Calculated properties

Ga$_{2}$GeSe (I$\bar{4}$2d) by r2SCAN's bands fitted to HSE06's (with spin-orbit coupling) => band gap of the bands used, in HSE06 with spin-orbit coupling 1.06 eV
NbI$_{2}$Br$_{2}$ (Immm) by r2SCAN's bands fitted to HSE06's (with spin-orbit coupling) => band gap of the bands used, in HSE06 with spin-orbit coupling 1.53 eV
Ba2SrUO6 (P21/c) by r2SCAN's bands fitted to HSE06's (with spin-orbit coupling) => band gap of the bands used, in HSE06 with spin-orbit coupling 3.82 eV
Sr$_{2}$Sn (Pnma) by r2SCAN's bands fitted to HSE06's (with spin-orbit coupling) => band gap of the bands used, in HSE06 with spin-orbit coupling 0.57 eV
Cu3Ga3Te4Se2 (C2) by r2SCAN's bands fitted to HSE06's (with spin-orbit coupling) => band gap of the bands used, in HSE06 with spin-orbit coupling 1.12 eV
Cd$_{2}$Sn$_{2}$AsP$_{3}$ (C2) by r2SCAN's bands fitted to HSE06's (with spin-orbit coupling) => band gap of the bands used, in HSE06 with spin-orbit coupling 0.93 eV
Mg7SiN6 (Ibam) by r2SCAN's bands fitted to HSE06's (with spin-orbit coupling) => band gap of the bands used, in HSE06 with spin-orbit coupling 2.82 eV
ordered PbTe$_{0.5}$S$_{0.5}$ (R$\bar{3}$m) by r2SCAN's bands fitted to HSE06's (with spin-orbit coupling) => band gap of the bands used, in HSE06 with spin-orbit coupling 0.32 eV